First-principles data

| Formula | Symmetry | System | Theory | Remark | Result |
|---|---|---|---|---|---|
| alpha-aluminium oxide | R-3c, No. 167 | bismuth dopant on an aluminum site, charge state 0, 1×10²⁰ defects per cm³ | r2SCAN + T-matrix and Boltzmann transport | this method missed its lab check; may not be converged in the phonon mesh | κ$_{L}$ (⊥ c, 300 K) 24.1 W m⁻¹ K⁻¹; lattice thermal conductivity along the c axis at 300 K 25.1 W m⁻¹ K⁻¹ |
| 4H-carborundum | - | lanthanum dopant on a carbon site, 4H phase, La displaced from the C h site on relaxation, -1 charge state, 1×10²⁰ defects per cm³, without scattering by free carriers, isotropic average | r2SCAN + T-matrix and Boltzmann transport | this method missed its lab check on dopants that give free carriers; the defect's scattering is probably a little low | κ$_{L}$ (300 K, boundary MFP 20 nm) 20.7 W m⁻¹ K⁻¹; κ$_{L}$ (300 K, boundary MFP 100 nm) 38.0 W m⁻¹ K⁻¹; κ$_{L}$ (300 K, boundary MFP 1000 nm) 56.5 W m⁻¹ K⁻¹ |
| BN | F-43m | H on N's site, charge +2, no free-carrier scattering, 1e20 defects/cm³ | HSE06 (partly with r2SCAN force constants) + T-matrix and Boltzmann transport | the same calculation in r2SCAN missed its lab check on dopants that give free carriers; from a small supercell, whose images affect the defect strongly; rough, as a distortion around the defect is nearly unstable | LTC at 300 K with the defect modelled solely by its mass difference ΔM 790 W m⁻¹ K⁻¹ |
| 2H-aluminium nitride | - | iron interstitial, zero charge, 2 unpaired e⁻, directional avg. | PBEsol (partly with r2SCAN force constants) + T-matrix and Boltzmann transport | the same calculation in r2SCAN missed its lab check; leaves out scattering by the defect's spin or reorientation | phonon thermal conductivity at 300 K and a defect density of 1 × 10¹⁷ cm⁻³ 312 W m⁻¹ K⁻¹; k$_{L}$ (300 K, defect conc. 1e18 cm⁻³) 303 W m⁻¹ K⁻¹; 300 K lattice thermal conductivity at a defect density of 1E19 cm-3 247 W m⁻¹ K⁻¹; κ$_{latt}$(300 K) at a defect concentration of 1×10²⁰ cm⁻³ 123 W m⁻¹ K⁻¹; lattice part of the thermal conductivity at 300 K with 1 × 10²¹ defects per cm³ 39.6 W m⁻¹ K⁻¹ |